Simulation summary

Compound  Space group  System  Method  Remark  net magnetic moment μ [μ_B/atom]
CrAu3  Pm-3m  -  rMGGAC  -  1.2
Y6Cr2InN3  C2/m  -  r2SCAN meta-GGA  not the ground state  0.6
Ta3Co2In3  P-62m  -  v2-sregTM  -  0.3
BaNi  P6_3/mmc  same cell size and shape as BaPt  r2SCAN meta-GGA  -  0.0
CaMn2P2  P-3m1  +1.5% strain along [0001], no Poisson relaxation  DFT-LDA  -  0.8
CmPt2  Fd-3m  -  HSE06 hybrid DFT  -  2.4
Ce3Ni2O6  I4/mmm  -  PBEsol+SOC  doubtful  0.1
Ba2LaRuO6  P-1  at 8 GPa  r²SCAN+D3(BJ)-ATM  not the ground state  0.3
manganese tantalate  C2/m  -  r²SCAN+rVV10  -  0.6
Ti2PdAg  Fm-3m  -  GGA-PBEsol  -  0.2
FeCd2Ag  P4/mmm  +2% biaxial strain in the (001) plane  r2SCAN meta-GGA  -  0.7
TaVPt6  Cmmm  +0.8% (001) biaxial strain  PBEsol+SOC  -  0.1